First-principles data

Within HSE06, InGaPSb (space group Pmm2, orthorhombic) (remark: without LO-TO splitting) is found to have a highest phonon wavenumber at q = 0 (without LO–TO splitting) of 323 cm^-1.
Within r²SCANh, Mg3ZnO4 (space group P-6m2, hexagonal) (+3% strain along [11-20], no Poisson relaxation) is found to have a calculated minimum vertical band gap of 4.095 eV.
Within HSE06, MgHgZn2Se4 (space group I-42m, tetragonal) is found to have a calculated minimum vertical band gap of 1.930 eV.
L12 FePd3 (space group Pm-3m, cubic) (ε_biax = +3% in the (110) plane) was studied in HSE06, where its volume per atom equals 15.0 Å3/atom.
WMoTe4 (space group Cmm2, orthorhombic) was studied in SCAN+rVV10, where its volume per atom equals 26.0 Å3/atom.
Within LDA, HfFeIrZn (space group F-43m) (on the lattice of TiFeIrZn) (remark: without LO-TO splitting) is found to have a highest phonon wavenumber at q = 0 (without LO–TO splitting) of 243 cm^-1.
FrKCl2 (space group R-3m, rhombohedral) was studied in PET-MAD-S 1.6 (machine-learned potential), where its min. optical phonon freq. at Γ (imag. as negative) equals 46.31 cm^-1.
In5P4As (space group I-4, tetragonal) was studied in GGA-PBEsol, where its calculated minimum vertical band gap equals 0.375 eV.
Within GGA-PBEsol, CaSc2Ni3 (space group P4/mmm, tetragonal) is found to have a min. optical phonon freq. at Γ (imag. as negative) of 79.65 cm^-1.
TaWMo2S8 (space group P3m1, trigonal) was studied in LDA, where its calculated energy gap equals 0.00 eV.
InGaTe2S (space group Cm, monoclinic) was studied in PBEsol+D3(BJ) (remark: doubtful: the gap is so narrow that the bands may be inverted), where its harmonic average of the effective mass of holes over crystal directions equals 0.381 m₀.
Hf2GaPb3 (space group P-4m2, tetragonal) (at 3 GPa) was studied in r²SCAN, where its a equals 4.057 Å, its length of lattice vector c equals 8.419 Å, its theoretical density equals 12.56 g/cc, its avg. NN distance r_NN equals 2.926 Å and its average Pb-site bond length (first coordination sphere) equals 3.176 Å.